Calculated properties

An O atom (bonded to 2 In and 1 Ga; 2.72 Å from the defect) at an O vacancy holding two H (charge +2; as one H on metal and a hydroxyl; the missing O was bonded to 4 In; nearest metals In at 2.3 Å, In at 2.3 Å, In at 2.3 Å, In at 2.6 Å and Ga at 3.6 Å) in underdense amorphous InGaZnO$_{4}$ of density 5.53 g/cm³ was studied in r2SCAN (remark: not checked against measurements; a learned potential made the glass; without the cell's charged background, about 0.2 eV higher per unit of positive charge; with the core hole its sign may differ), where its O 1s binding energy shift in the initial-state approximation, relative to the O mean in the pristine film equals 0.37 eV and its initial-state contribution to the O 1s binding energy shift, referenced to the same atom with no defect present equals 0.56 eV.